DFT results

We ran PBE on Ta2ScAlO8 [P2] and found that its orientationally averaged effective hole mass (harmonic average) is 1.944 m0.

When Zn3CdMg2O6 [P3m1] ((11-20) in-plane biaxial strain of +2%) is calculated with PBE+D3, the orientationally averaged effective hole mass (harmonic average) is 1.150 m0.